Computed values

Fe3Mg deposited on Al2O3
functional: r²SCAN with HSE06 band edges
remark: a learned potential made the glass; doubtful
hole barrier: 4.828 eV

NiSb on amorphous Al2O3
functional: r²SCAN with HSE06 band edges
remark: a learned potential made the glass; doubtful
hole barrier: 3.649 eV

largely disordered ScZn deposited on HfO2, with 4.5 O/nm² at the interface
functional: r²SCAN with HSE06 band edges
remark: a learned potential made the glass; doubtful
hole barrier: 4.521 eV

BScO3/GaN interface
functional: r²SCAN with hybrid band edges
remark: a learned potential made the glass
hole barrier: 1.293 eV

crystalline Hf deposited on HfSiO4, with 2 O/nm² at the interface
functional: r²SCAN with HSE06 band edges
remark: a learned potential made the glass; doubtful
hole barrier: 4.798 eV

Al0.5Hf0.5O1.27N0.32/GaN interface
functional: r²SCAN with hybrid band edges
remark: a learned potential made the glass
hole barrier: 0.541 eV

crystalline MoTa deposited on HfO2, with 2 O/nm² at the interface
functional: r²SCAN with HSE06 band edges
remark: a learned potential made the glass; doubtful
hole barrier: 3.875 eV

CuTa deposited on ZrO2
functional: r²SCAN with HSE06 band edges
remark: a learned potential made the glass; doubtful
hole barrier: 3.936 eV

Zr3Ru deposited on HfO2
functional: r²SCAN with HSE06 band edges
remark: a learned potential made the glass; doubtful
hole barrier: 4.419 eV

crystalline Cr deposited on Al2O3, with 4.5 O/nm² at the interface
functional: r²SCAN with HSE06 band edges
remark: a learned potential made the glass; doubtful
hole barrier: 3.725 eV

largely disordered Hf3Pt deposited on ZrO2
functional: r²SCAN with HSE06 band edges
remark: a learned potential made the glass; doubtful
hole barrier: 4.291 eV

amorphous Si0.6Ba0.4O1.6 on GaN
functional: r²SCAN with hybrid band edges
remark: a learned potential made the glass
hole barrier: 1.677 eV